Relaxed structures from a DFT study of Ru(acac)2(CO)2 adsorbed on Ru(10-15) precovered with 5.9 CO per nm²

They can include metastable forms and reference structures, such as a clean host or a free molecule. Learned potentials proposed many of the starting structures, and made any amorphous part.

A slab (C22H14O16Ru101), relaxed in rev-vdW-DF2 with the first 50 atoms held:
153
Lattice="14.2115 0 0 -6.4626 11.9131 0 0 0 27.5" pbc="T T F"
Ru 7.378 0.919 6
Ru 6.086 3.301 6
Ru 4.793 5.684 6
Ru 3.501 8.067 6
Ru 2.208 10.449 6
Ru 0.273 0.148 6.134
Ru -1.02 2.53 6.134
Ru -2.312 4.913 6.134
Ru -3.605 7.296 6.134
Ru -4.897 9.678 6.134
Ru 4.793 1.058 6.803
Ru 3.501 3.441 6.803
Ru 2.208 5.824 6.803
Ru 0.916 8.206 6.803
Ru -0.377 10.589 6.803
Ru 11.899 0.287 6.937
Ru 10.607 2.67 6.937
Ru 9.314 5.053 6.937
Ru 8.022 7.435 6.937
Ru 6.729 9.818 6.937
Ru 2.208 1.198 7.607
Ru 0.916 3.581 7.607
Ru -0.377 5.963 7.607
Ru -1.669 8.346 7.607
Ru -2.962 10.729 7.607
Ru 9.314 0.427 7.741
Ru 8.022 2.81 7.741
Ru 6.729 5.192 7.741
Ru 5.437 7.575 7.741
Ru 4.144 9.957 7.741
Ru -0.377 1.338 8.41
Ru -1.669 3.72 8.41
Ru -2.962 6.103 8.41
Ru -4.254 8.485 8.41
Ru -5.547 10.868 8.41
Ru 6.729 0.567 8.544
Ru 5.437 2.949 8.544
Ru 4.144 5.332 8.544
Ru 2.852 7.714 8.544
Ru 1.559 10.097 8.544
Ru 11.25 1.477 9.214
Ru 9.957 3.86 9.214
Ru 8.665 6.242 9.214
Ru 7.372 8.625 9.214
Ru 6.08 11.008 9.214
Ru 4.144 0.706 9.348
Ru 2.852 3.089 9.348
Ru 1.559 5.471 9.348
Ru 0.267 7.854 9.348
Ru -1.026 10.237 9.348
Ru 8.649 1.598 10.005
Ru 7.376 4.008 10.008
Ru 6.082 6.39 10.007
Ru 4.801 8.766 10.013
Ru 3.492 11.143 9.984
Ru 1.567 0.837 10.12
Ru 0.26 3.237 10.109
Ru -1.018 5.617 10.138
Ru -2.324 7.994 10.136
Ru -3.6 10.369 10.145
Ru 6.089 1.759 10.794
Ru 4.77 4.139 10.779
Ru 3.493 6.521 10.769
Ru 2.196 8.878 10.768
Ru 0.873 11.287 10.791
Ru 13.169 1 10.935
Ru 11.888 3.368 10.941
Ru 10.613 5.729 10.926
Ru 9.296 8.148 10.923
Ru 8.014 10.504 10.915
Ru 2.158 4.26 11.584
Ru 0.884 6.65 11.638
Ru -0.395 9.041 11.58
Ru -1.674 11.416 11.622
Ru 10.64 1.092 11.686
Ru 3.48 1.888 11.655
Ru 9.285 3.563 11.726
Ru 5.423 10.647 11.697
Ru 7.998 5.874 11.765
Ru 6.707 8.297 11.795
Ru -0.406 4.435 12.329
Ru -1.703 6.756 12.338
Ru 0.852 2.064 12.439
Ru -4.333 11.53 12.374
Ru 6.692 3.678 12.459
Ru 5.356 5.997 12.507
Ru 4.102 8.404 12.456
Ru 8.075 1.251 12.566
Ru -2.968 9.145 12.574
Ru 2.855 10.751 12.561
Ru 9.988 6.909 13.05
Ru 7.32 11.727 13.128
C 9.764 2.214 13.185
Ru 12.55 2.225 13.156
Ru 8.637 9.367 13.167
Ru 11.296 4.6 13.277
C 7.096 6.935 13.342
Ru 1.588 8.573 13.252
Ru 0.389 10.927 13.311
Ru 5.561 1.486 13.4
Ru 4.203 3.836 13.36
Ru 2.85 6.179 13.366
C 3.772 0.664 13.522
O 10.594 2.54 14.132
C -1.972 9.481 14.14
O 2.981 0.155 14.321
C 1.181 2.419 14.272
C 3.412 10.956 14.357
O 6.935 6.813 14.538
C 5.529 3.138 14.728
O -0.971 9.941 14.667
C 13.122 0.481 14.784
C 6.68 0.646 14.783
C 2.627 7.56 14.772
C 3.423 4.976 14.896
H 6.368 9.573 14.908
H 8.332 4.388 15.023
O 9.799 6.628 15.015
H 0.448 5.646 15.07
C 10.247 5.357 15.229
O 8.815 9.117 15.311
O 1.343 2.594 15.406
C -2.574 5.107 15.463
Ru -3.434 8.422 15.473
O 3.724 11.083 15.465
C 9.154 4.469 15.749
C -1.539 6.091 15.686
O -1.667 7.36 15.666
O 6.005 3.403 15.776
O 7.137 0.547 15.863
O 12.822 0.794 15.874
H 11.869 4.12 15.876
O 2.748 7.903 15.898
H 9.516 3.467 15.999
C -0.158 5.604 15.996
C 6.514 9.335 15.971
O 3.332 4.882 16.066
C 7.916 8.897 16.244
H 5.806 8.548 16.267
H -0.15 4.568 16.356
C -2.955 9.982 16.375
H 6.287 10.235 16.563
H 8.73 4.944 16.651
H 0.325 6.272 16.721
O -2.748 10.889 17.052
O -3.73 7.629 17.335
C 8.185 8.311 17.482
C 9.363 7.717 17.959
H 7.326 8.254 18.148
H 9.724 6.037 19.233
C 9.377 7.077 19.32
H 8.39 7.095 19.794
H -4.113 7.606 19.96

A slab (C22H14O16Ru101), relaxed in rev-vdW-DF2 with the first 50 atoms held:
153
Lattice="14.2115 0 0 -6.4626 11.9131 0 0 0 30" pbc="T T F"
Ru 7.378 0.919 6
Ru 6.086 3.301 6
Ru 4.793 5.684 6
Ru 3.501 8.067 6
Ru 2.208 10.449 6
Ru 0.273 0.148 6.134
Ru -1.02 2.53 6.134
Ru -2.312 4.913 6.134
Ru -3.605 7.296 6.134
Ru -4.897 9.678 6.134
Ru 4.793 1.058 6.803
Ru 3.501 3.441 6.803
Ru 2.208 5.824 6.803
Ru 0.916 8.206 6.803
Ru -0.377 10.589 6.803
Ru 11.899 0.287 6.937
Ru 10.607 2.67 6.937
Ru 9.314 5.053 6.937
Ru 8.022 7.435 6.937
Ru 6.729 9.818 6.937
Ru 2.208 1.198 7.607
Ru 0.916 3.581 7.607
Ru -0.377 5.963 7.607
Ru -1.669 8.346 7.607
Ru -2.962 10.729 7.607
Ru 9.314 0.427 7.741
Ru 8.022 2.81 7.741
Ru 6.729 5.192 7.741
Ru 5.437 7.575 7.741
Ru 4.144 9.957 7.741
Ru -0.377 1.338 8.411
Ru -1.669 3.72 8.411
Ru -2.962 6.103 8.411
Ru -4.254 8.485 8.411
Ru -5.547 10.868 8.411
Ru 6.729 0.567 8.544
Ru 5.437 2.949 8.544
Ru 4.144 5.332 8.544
Ru 2.852 7.714 8.544
Ru 1.559 10.097 8.544
Ru 11.25 1.477 9.214
Ru 9.957 3.86 9.214
Ru 8.665 6.242 9.214
Ru 7.372 8.625 9.214
Ru 6.08 11.008 9.214
Ru 4.144 0.706 9.348
Ru 2.852 3.089 9.348
Ru 1.559 5.471 9.348
Ru 0.267 7.854 9.348
Ru -1.026 10.237 9.348
Ru 8.666 1.619 10.023
Ru 7.382 4.006 10.021
Ru 6.086 6.387 10.014
Ru 4.793 8.769 10.02
Ru 3.505 11.152 10.023
Ru 1.559 0.848 10.129
Ru 0.271 3.228 10.133
Ru -1.03 5.607 10.127
Ru -2.318 7.993 10.137
Ru -3.616 10.371 10.135
Ru 6.074 1.755 10.759
Ru 4.788 4.138 10.778
Ru 3.491 6.527 10.765
Ru 2.198 8.9 10.765
Ru 0.903 11.289 10.766
Ru 13.171 0.979 10.946
Ru 11.866 3.353 10.929
Ru 10.591 5.737 10.918
Ru 9.292 8.125 10.928
Ru 7.992 10.51 10.905
Ru 3.465 1.881 11.616
Ru 2.174 4.259 11.629
Ru 0.866 6.643 11.585
Ru -0.409 9.027 11.63
Ru -1.715 11.406 11.587
Ru 10.568 1.103 11.719
Ru 9.285 3.5 11.707
Ru 7.981 5.877 11.727
Ru 6.704 8.26 11.714
Ru 5.407 10.642 11.715
Ru 0.913 2.036 12.346
Ru -0.415 4.394 12.346
Ru -1.67 6.792 12.332
Ru -4.29 11.578 12.331
Ru -2.949 9.192 12.373
Ru 7.964 1.242 12.472
Ru 6.713 3.624 12.469
Ru 5.417 6.027 12.481
Ru 4.102 8.402 12.465
Ru 2.828 10.783 12.476
Ru 12.591 2.219 13.184
Ru 11.293 4.57 13.174
Ru 10.048 6.922 13.183
Ru 8.686 9.413 13.172
Ru 7.426 11.75 13.198
Ru 5.433 1.417 13.347
Ru 4.202 3.824 13.33
Ru 2.879 6.16 13.309
Ru 1.572 8.576 13.336
Ru 0.301 10.927 13.321
C -4.035 8.62 14.38
C 11.135 2.954 14.478
C 4.2 5.438 14.687
C 10.152 5.732 14.744
C 7.601 10.052 14.691
C 5.756 0.035 14.802
C 13.1 0.898 14.755
C 1.963 7.222 14.815
C 1.437 10.012 14.8
C 5.097 2.722 14.859
O 10.501 2.607 15.399
O -3.47 8.942 15.378
O 4.668 5.703 15.736
O 7.144 9.893 15.754
O 12.998 0.908 15.922
O 9.935 5.493 15.869
O 1.688 7.034 15.943
O 1.762 10.214 15.912
O -1.02 11.697 15.909
O 5.218 2.841 16.024
H -3.948 11.38 16.209
H 2.729 1.24 16.344
C 2.277 0.359 16.814
H 1.183 0.458 16.838
H -1.313 7.629 17.097
H -0.94 9.377 17.195
H -3.554 7.319 17.607
C -1.154 8.47 17.783
H 4.357 1.557 17.978
H 7.631 7.925 18.147
C 2.789 0.133 18.208
H 8.577 6.416 18.191
C -3.552 8.035 18.425
H -0.271 8.278 18.409
C -2.351 8.733 18.65
C 3.903 0.856 18.675
C 8.288 7.298 18.774
O -4.324 11.174 18.886
C 9.476 8.123 19.179
H 5.929 2.305 19.457
O -2.174 9.616 19.564
H 7.712 7.001 19.66
C 4.444 0.815 19.971
O 9.285 8.865 20.212
C 5.578 1.737 20.325
H 6.408 1.147 20.741
Ru -3.695 10.418 20.693
O 4.049 0.072 20.944
H 5.252 2.436 21.109
C -5.077 11.248 21.668
C -3.098 9.618 22.289
O -5.929 11.741 22.264
O -2.729 9.135 23.267
